Computed values

complex of one NH3 molecule with a free-standing hexagonal BN monolayer whose pore (one missing six-atom ring) is lined by 6 H atoms, one per rim atom by HSE06-D3(BJ) on r2SCAN+rVV10 geometries (remark: r2SCAN+rVV10 missed its lab check on the few such cases measured; the molecule pulls one of the sheet's atoms from its place; one such state, which may not be the lowest) → energy relative to the free gas (chemisorbed) -0.38 eV
one N2 molecule on free-standing nanoporous graphene (a C10 unit of two fused rings removed, 8 edge atoms each passivated by one H) by rev-vdW-DF2 on r2SCAN+rVV10 geometries (remark: r2SCAN+rVV10 missed its lab check on the few such cases measured; partly strain, at r2SCAN+rVV10's lattice constant) → ΔE (free gas → permeation TS) 0.194 eV, permeation barrier from the physisorbed state 0.31 eV